Simulation summary

Q: What does r²SCAN give for Ca$_{2}$Pd$_{2}$ZnGa (space group No. 72)?
A: The unscreened plasma energy of free electrons is 4.42 eV, the least unscreened plasma energy over polarisations is 2.33 eV, the lowest plasmon is 11.11 eV, the plasmonic quality −ε1/ε2 at 633 nm is 0.78, the sunlight absorbed by an opaque piece is 28 % and the daylight through a 10 nm film is 37 %.

Q: What does r²SCAN give for LaIr2Al10 (space group Cmcm)?
A: The unscreened plasma energy of free electrons is 2.67 eV, the least unscreened plasma energy over polarisations is 2.49 eV, the lowest plasmon is 16.40 eV, the sunlight absorbed by an opaque piece is 40 %, the daylight through a 10 nm film is 14 % and the width of hyperbolic range is 0.00 eV.

Task: estimate the r²SCAN result for Y$_{2}$MgRh$_{5}$Si$_{2}$ (space group No. 127).
Answer: unscreened plasma energy of free electrons 3.43 eV, least unscreened plasma energy over polarisations 1.76 eV, lowest plasmon 13.43 eV, plasmonic quality −ε1/ε2 at 633 nm 0.23, sunlight absorbed by an opaque piece 43 % and daylight through a 10 nm film 31 %

Q: What does r²SCAN give for RhPt$_{2}$Au (space group No. 123)?
A: The unscreened plasma energy of free electrons is 6.53 eV, the least unscreened plasma energy over polarisations is 6.06 eV, the plasmonic quality −ε1/ε2 at 633 nm is 0.75, the sunlight absorbed by an opaque piece is 26 %, the daylight through a 10 nm film is 18 % and the width of hyperbolic range is 0.00 eV.

Q: What does r²SCAN give for Y$_{2}$CuSi$_{3}$ (space group No. 44)?
A: The unscreened plasma energy of free electrons is 3.86 eV, the least unscreened plasma energy over polarisations is 3.26 eV, the lowest plasmon is 15.26 eV, the sunlight absorbed by an opaque piece is 47 %, the daylight through a 10 nm film is 26 % and the width of hyperbolic range is 0.00 eV.

Task: estimate the r²SCAN result for La$_{2}$ScPd$_{9}$ (space group No. 123).
Answer: unscreened plasma energy of free electrons 3.74 eV, least unscreened plasma energy over polarisations 3.21 eV, lowest plasmon 0.99 eV, width of clear window above plasmon 0.00 eV, sunlight absorbed by an opaque piece 51 % and daylight through a 10 nm film 17 %

Task: estimate the r2SCAN+rVV10 result for BaAu$_{2}$SnSb (space group No. 119).
Answer: unscreened plasma energy of free electrons 3.92 eV, least unscreened plasma energy over polarisations 3.32 eV, lowest plasmon 11.47 eV, plasmonic quality −ε1/ε2 at 633 nm 0.64, sunlight absorbed by an opaque piece 38 % and daylight through a 10 nm film 45 %

Q: What does r²SCAN give for BaCuSn$_{2}$ (space group No. 63)?
A: The unscreened plasma energy of free electrons is 3.83 eV, the least unscreened plasma energy over polarisations is 1.70 eV, the lowest plasmon is 11.24 eV, the sunlight absorbed by an opaque piece is 48 %, the daylight through a 10 nm film is 21 % and the width of hyperbolic range is 0.26 eV.

Q: What does r2SCAN+rVV10 give for Sr$_{3}$Y$_{3}$MgTe$_{8}$ (space group No. 166)?
A: The unscreened plasma energy of free electrons is 2.22 eV, the least unscreened plasma energy over polarisations is 2.11 eV, the lowest plasmon is 0.83 eV, the width of clear window above plasmon is 0.24 eV, the sunlight absorbed by an opaque piece is 76 % and the daylight through a 10 nm film is 81 %.

Task: estimate the r²SCAN result for Nb$_{4}$C$_{3}$P (space group No. 194).
Answer: unscreened plasma energy of free electrons 3.73 eV, least unscreened plasma energy over polarisations 3.63 eV, lowest plasmon 22.53 eV, plasmonic quality −ε1/ε2 at 633 nm 0.28, sunlight absorbed by an opaque piece 39 % and daylight through a 10 nm film 18 %

Q: What does r2SCAN+rVV10 give for Sc$_{5}$HfSb$_{6}$ (space group No. 12)?
A: The unscreened plasma energy of free electrons is 3.34 eV, the lowest plasmon is 16.11 eV, the sunlight absorbed by an opaque piece is 56 %, the daylight through a 10 nm film is 28 %, the width of hyperbolic range is 0.00 eV and the mean interband ε2 from 800 to 2500 nm is 11.

Task: estimate the r²SCAN result for Sc$_{5}$Mg$_{2}$ (space group No. 139).
Answer: unscreened plasma energy of free electrons 2.25 eV, least unscreened plasma energy over polarisations 0.80 eV, lowest plasmon 12.55 eV, plasmonic quality −ε1/ε2 at 633 nm 0.28, sunlight absorbed by an opaque piece 40 % and daylight through a 10 nm film 29 %

Task: estimate the r²SCAN result for Y$_{2}$AuSi (space group No. 11).
Answer: unscreened plasma energy of free electrons 2.99 eV, least unscreened plasma energy over polarisations 1.94 eV, lowest plasmon 13.76 eV, sunlight absorbed by an opaque piece 50 %, daylight through a 10 nm film 32 % and width of hyperbolic range 0.00 eV

Task: estimate the r2SCAN+rVV10 result for NiHfTe$_{2}$ (space group No. 64).
Answer: unscreened plasma energy of free electrons 1.69 eV, least unscreened plasma energy over polarisations 0.95 eV, lowest plasmon 17.96 eV, sunlight absorbed by an opaque piece 61 %, daylight through a 10 nm film 42 % and width of hyperbolic range 0.00 eV

Q: What does r2SCAN+rVV10 give for BiSb$_{4}$S$_{8}$ (space group No. 216)?
A: The unscreened plasma energy of free electrons is 1.08 eV, the lowest plasmon is 0.64 eV, the width of clear window above plasmon is 0.00 eV, the sunlight absorbed by an opaque piece is 67 %, the daylight through a 10 nm film is 39 % and the mean interband ε2 from 800 to 2500 nm is 1.5.

Q: What does r²SCAN give for Zr$_{3}$TaC$_{2}$N$_{2}$ (space group No. 166)?
A: The unscreened plasma energy of free electrons is 6.70 eV, the least unscreened plasma energy over polarisations is 6.42 eV, the lowest plasmon is 16.71 eV, the plasmonic quality −ε1/ε2 at 633 nm is 2.4, the sunlight absorbed by an opaque piece is 29 % and the daylight through a 10 nm film is 73 %.